DFT results

- CsRbMgFeH6 (P3m1): AM05 (remark: doubtful) hole effective mass (harmonic mean over directions) 8.088 m0
- RbHgF2Br (#11): SCAN+rVV10 (remark: doubtful) hole effective mass (harmonic mean over directions) 5.809 m0
- ScTl5S4 (C2/m), sheet, 2 layers: r2SCAN+rVV10 (remark: doubtful: the cells may differ in a second way, such as a distortion that only some of them made, so their differences needn't come from the stated change) hole effective mass (harmonic mean over directions) 0.360 m0
- Na3LaCl6 (#148): DFT (r2SCAN) hole effective mass (harmonic mean over directions) 3.216 m0
- ZnIn2Se4 (#156): r2SCAN+D3(BJ) hole effective mass (harmonic mean over directions) 0.225 m0
- ordered CdTe0.5S0.25Se0.25 (#8): DFT-PBEsol hole effective mass (harmonic mean over directions) 0.173 m0, highest Γ-point phonon frequency of the simulation cell 247.1 1/cm, energy of mixing ΔE_mix (reference states: Cd4S3Se and Cd4Te3Se, both in space group Cm) 18.74 meV atom⁻¹
- KNa2VO4 (#121): r2SCAN+rVV10 (remark: doubtful) hole effective mass (harmonic mean over directions) 3.499 m0
- CsMgTlF4 (#107): DFT-PBEsol hole effective mass (harmonic mean over directions) 1.200 m0